Calculated properties

[r²SCAN-D4//ωB97X-D3(BJ)] gas-phase dissociative ionization e⁻ + GaCpMe2 → GaCpMe + CH3⁺ + 2 e⁻ (remark: not checked against measurements): thermochemical threshold energy at 0 K = 13.04 eV